isolated Ag adatom on clean β-Si3N4(0001); DFT-PBEsol (remark: the same calculation in r2SCAN+rVV10 missed its lab check on barriers; it lies within the top layers, so is no ordinary adatom; the surface is metastable, as it has a lower form); hopping diffusion barrier in the easiest direction: 0.873 eV